Calculated properties

Compound, Space group, Case, Functional, Result
CsCl-type MgLi, -, -, RPBE, hydrogen adsorption energy calculated with the RPBE functional -0.28 eV
LaIn3, Pm-3m, (111) surface, RPBE, hydrogen adsorption energy calculated with the RPBE functional 0.09 eV
La2AlGe2, C2/c, (20-1) surface, RPBE, hydrogen adsorption energy calculated with the RPBE functional -0.26 eV; RPBE adsorption energy of NH2 -0.62 eV; difference in adsorption energy (H minus NH2) calculated with the RPBE functional 0.36 eV
SnTi3O8(1 0 0), "P2/m, No. 10", -, RPBE, hydrogen adsorption energy calculated with the RPBE functional 0.07 eV